{"compound": "diamond (carbon)", "system": "Mg interstitial defect (Mg_i), neutral", "method": "r2SCAN", "on-site force constant of Mg along the softest direction [eV/Å²]": 33.9, "on-site force constant of Mg along the intermediate principal axis [eV/Å²]": 42.7, "on-site force constant of Mg along the stiffest direction [eV/Å²]": 80.3}
{"compound": "corundum (aluminum(III) oxide)", "system": "Mg-on-Al substitution (Mg_Al), charge -1", "method": "HSE06", "on-site force constant of Mg along the softest direction [eV/Å²]": 14.1, "on-site force constant of Mg along the intermediate principal axis [eV/Å²]": 18.0, "on-site force constant of Mg along the stiffest direction [eV/Å²]": 18.0}
{"compound": "wurtzite aluminium nitride", "space_group": "P63mc", "system": "Mg-on-Al substitution (Mg_Al), charge -1", "method": "HSE06", "on-site force constant of Mg along the softest direction [eV/Å²]": 13.0, "on-site force constant of Mg along the intermediate principal axis [eV/Å²]": 15.5, "on-site force constant of Mg along the stiffest direction [eV/Å²]": 15.5}
{"compound": "BN", "space_group": "F-43m", "system": "Mg on B's site, charge +1, 2 unpaired electrons", "method": "r2SCAN", "remark": "rough, as its spin state depends on the k-points; sensitive to a small gap between the defect's levels", "on-site force constant of Mg along the softest direction [eV/Å²]": 24.9, "on-site force constant of Mg along the intermediate principal axis [eV/Å²]": 24.9, "on-site force constant of Mg along the stiffest direction [eV/Å²]": 29.3}
{"compound": "bixbyite In2O3", "space_group": "Ia-3", "system": "interstitial Mg, charge +2", "method": "r2SCAN", "on-site force constant of Mg along the softest direction [eV/Å²]": 10.3, "on-site force constant of Mg along the intermediate principal axis [eV/Å²]": 10.3, "on-site force constant of Mg along the stiffest direction [eV/Å²]": 11.7}
{"compound": "cubic gallium(III) antimonide", "system": "Mg-on-Ga substitution (Mg_Ga), charge -1", "method": "HSE06", "Mg self-force constant (same in all directions) [eV/Å²]": 6.4}
{"compound": "zinc-blende GeSi", "space_group": "F-43m", "system": "Mg interstitial defect (Mg_i), ordered model, charge +2", "method": "PBEsol", "Mg self-force constant (same in all directions) [eV/Å²]": 7.1}
{"compound": "wurtzite gallium mononitride", "space_group": "P63mc", "system": "Mg-on-Ga substitution (Mg_Ga), charge -1", "method": "r2SCAN", "on-site force constant of Mg along the softest direction [eV/Å²]": 13.0, "on-site force constant of Mg along the intermediate principal axis [eV/Å²]": 14.4, "on-site force constant of Mg along the stiffest direction [eV/Å²]": 14.4}